Simulation summary

formula & space group & system & functional & remark & result \\
\hline
(101) surface of α-cristobalite SiO$_{2}$ with 4.9 Q³ silanols/nm² & - & band of the Si-O stretch of O bonded to Hf and Si (mixed with the bend of OH bonded to Hf and Si; Hf-O stretch of O bonded to Hf and Si; one mode per cell) at the reacting site before the step O-HfCl(OH)2* + H2O → O-Hf(OH)3* + HCl (earlier: HfCl4 binds at O-H and loses Cl as HCl, then H2O replaces the grafted group's Cl with OH, releasing HCl (twice)), 1.6 nm² cell & DFT-PBEsol & not checked against measurements; rough, from few k-points & IR intensity per cell summed over both in-plane directions 63 km/mol \\
Si(100)-(2×1) with every dimer capped by one NH$_{2}$ and one H, the NH$_{2}$ groups aligned on one side of the row & - & Cl atom (bonded to 3 F, and to N of the surface) of intact adsorbed ClF3, coverage 0.85 per nm² & r2SCAN ΔSCF on r2SCAN+rVV10 geometries & at best metastable, as a reacted form is lower; less sure, as electrons probably drifted into a level that the hole pulls down & Cl 2p3/2 BE (vs. E$_{vac}$ of the adsorbate-free surface, one-point calibration to experiment) 206.95 eV \\
amorphous mixed oxide of indium, gallium and zinc in the atomic proportions 2:1:3 & - & In atom (neighbours O at 2.05, 2.17, 2.20, 2.22 and 2.26 Å; nearest metal Zn at 3.29 Å; 2.57 Å from the defect) at interstitial H (charge +1; as a hydroxyl; nearest metals In at 2.5 Å, In at 2.6 Å, Ga at 2.6 Å, Zn at 2.7 Å and In at 2.7 Å) & r2SCAN ΔSCF & not checked against measurements; a learned potential made the glass; without the cell's charged background, about 0.2 eV higher per unit of positive charge & ΔE$_{B}$(In 3d) with respect to the pristine-film In average 0.34 eV \\
gallium zinc oxide (amorphous, 1 Ga per 2 Zn) & - & Zn atom (bonded to 4 O at 1.88 to 2.14 Å), defect-free, quenched sample 6 & r2SCAN with semicore states & such values missed their lab check; a learned potential made the glass & C_Q(⁶⁷Zn) 27.6 MHz \\
Ba/Nb co-doped orthorhombic Pbcn HfO$_{2}$ with 6.25% Ba and 12.5% Nb on the cation sites & - & stress-free, one quasi-random Hf26Nb4Ba2O64 cell & DFT-r2SCAN & not checked against measurements & energy relative to the polar o-phase (Pca2_1) -44.1 meV per formula unit \\
Ca-doped layered hexagonal ZnO (41.7% of cation sites, layers held flat) & - & stress-free, one quasi-random Zn28Ca20O48 cell & r2SCAN+rVV10 & - & mean Zn charge state from Bader partitioning, positive for electron loss 1.27 e; mean Ca charge state from Bader partitioning, positive for electron loss 1.52 e; mean O charge state from Bader partitioning, positive for electron loss -1.37 e \\
RuTi & Pm$\bar{3}$m & zirconium incorporated on the titanium sublattice (Zr$_{Ti}$) & RPBE on r2SCAN geometries & not checked against measurements & Zr impurity formation energy, referenced to bulk Zr and bulk Ti 0.51 eV \\
pristine fcc Cu & - & pulled normal to (-1-15) at 0 K with the lateral lattice held and no shear, in its smallest cell, which allows no slip, tension positive & DFT-PBEsol & - & normal stress under 34.5% tensile strain 25.6 GPa; normal stress under 35.25% tensile strain 25.6 GPa; normal stress under 36% tensile strain 25.6 GPa; normal stress under 39% tensile strain 25.4 GPa; normal stress under 42% tensile strain 25.1 GPa \\